First-principles data

Within GGA-PBE, MnCoS [F-43m, cubic] is found to have a D(E) averaged from about 0.4 eV below to about 0.4 eV above E$_{F}$ of 0.644 states/eV per atom, a spin polarisation near the Fermi level of 94.31 % and a maximum atom-resolved spin moment of 3.199 μB.

Within LDA, Hf$_{5}$Nb$_{2}$N$_{7}$ [C2/m, monoclinic] is found to have a D(E) averaged from about 0.4 eV below to about 0.4 eV above E$_{F}$ of 0.291 states/eV per atom.